{"formula": "MnAu2Ga", "sg": "Fm-3m", "case": "neutral Ga vacancy, 32-atom cell, from the pure elements", "xc": "r²SCAN", "E_form [eV]": 0.7}
{"formula": "IrPt2CuAl8", "sg": "C222", "case": "neutral Pt vacancy (VPt) (next to 8 Al and 2 Ir), 36-atom simulation cell, with respect to the elemental phases", "xc": "HSE", "remark": "doubtful: it includes the strain energy of another functional's geometry", "E_form [eV]": 2.2}
{"formula": "ZrPt5Zn4", "sg": "P4/mmm", "case": "neutral native Pt interstitial (Pt_i), 40-atom simulation cell, with respect to the elemental phases", "xc": "GAM", "remark": "doubtful: it includes the strain energy of another functional's geometry", "E_form [eV]": 6.4}
{"formula": "Rb3BiF6", "sg": "R3", "case": "neutral Rb vacancy (VRb) (site 2 of 3), 30-atom simulation cell, with respect to the elemental phases", "xc": "HSE", "E_form [eV]": 4.9}